DFT results

[optB86b-vdW] tetragonal Ni3Fe(110) slab (P4/mmm, tetragonal), 7.0 Å thick: work function = 4.92 eV